Crystal, Symmetry, Functional, Result
HfZrSeS5, Pm, r²SCAN+rVV10 and r²SCAN, stiffness matrix element C44 18.2 GPa; stiffness matrix element C55 7.5 GPa; stiffness matrix element C66 32.8 GPa; stiffness matrix element C15 0.1 GPa; stiffness matrix element C25 1.1 GPa; stiffness matrix element C35 2.1 GPa
Ni2PdF8, C2/m, r²SCAN+U, rms displacement u_rms of F along [100] at T = 298 K 0.109 Å; square root of the b-axis mean-square displacement of F at 298 K 0.112 Å; F c-axis RMS displacement at 298 K 0.105 Å